{"compound": "Ge in place of one Si atom 1.5 Å below the Si-terminated CoSi2(111) surface", "method": "rev-vdW-DF2", "remark": "this method missed its lab check on pure metals; the thin clean slab is slightly more stable with its upper planes slid", "substitution energy E_sub (Ge on the Si site, elemental solid reference states) [eV]": 0.71, "segregation energy relative to the equivalent site 6.1 Å below the surface (negative if this site is favored) [eV]": 0.01}